{"formula": "Ag2PtBr6", "sg": "P-3, trigonal", "xc": "r2SCAN+rVV10", "theoretical energy band gap [eV]": 1.02}
{"formula": "Pb3O2F2", "sg": "Immm, orthorhombic", "xc": "r2SCAN+rVV10", "volume per atom [A^3/atom]": 18.6}
{"formula": "CaP3", "sg": "P-1", "xc": "r2SCAN+rVV10", "volume per atom [A^3/atom]": 20.0}
{"formula": "ScAlH6", "sg": "R-3, rhombohedral", "xc": "r2SCAN meta-GGA", "ω_max(Γ) without LO-TO splitting [cm-1]": 1879, "Raman shift of the most intense peak [cm-1]": 732, "differential Raman cross-section per unit volume of the most intense peak above 50 cm⁻¹ [10⁻⁹ per cm and steradian]": 2692.0, "total Raman efficiency S_tot for shifts above 50 cm⁻¹ without LO lines [10⁻⁹ per cm and steradian]": 4864.9, "integrated intensity of the strongest Raman peak relative to the total above 50 cm⁻¹ (LO modes excluded) [%]": 55}
{"formula": "BaRhGe", "sg": "P4/nmm, tetragonal", "xc": "r2SCAN meta-GGA", "theoretical energy band gap [eV]": 0.00}
{"formula": "Cs2RhH5", "sg": "P4/mmm", "xc": "HSE06 hybrid DFT", "theoretical energy band gap [eV]": 1.96}
{"formula": "NaSbO2", "sg": "C2/m, monoclinic", "xc": "r2SCAN meta-GGA", "heat of formation [eV atom⁻¹]": -1.54}
{"formula": "RbNbB2O6", "sg": "Pmn21", "xc": "r2SCAN, averaged at 300 K", "mean hole effective mass m_h* [m_e]": 2.34}
{"formula": "ThCr2Si2-type SrCo2Si2", "xc": "phonons alone in PBEsol, at 300 K", "electron λ_mfp(300 K) [nm]": 10.9}
{"formula": "Sr2SF2", "sg": "P-3m1, trigonal", "xc": "the Bethe-Salpeter equation (on r2SCAN's bands)", "E_b^BSE (lowest singlet exciton) [eV]": 0.751, "E(first bright exciton) − E(S_1) [meV]": 314, "first bright exciton's total oscillator strength [per nm³]": 1.57, "energy of the lowest singlet exciton relative to the lowest triplet [meV]": 176.9}
{"formula": "Na3(BF4)F2", "sg": "P21/m", "xc": "HSE06 hybrid DFT", "theoretical direct band gap [eV]": 8.20}
{"formula": "TiSiS", "sg": "P4/nmm, tetragonal", "xc": "GGA-PBEsol", "electron-phonon-coupling-weighted log-average phonon energy [meV]": 32.1, "twice the first moment of the Eliashberg function α²F(ω) [meV²]": 175}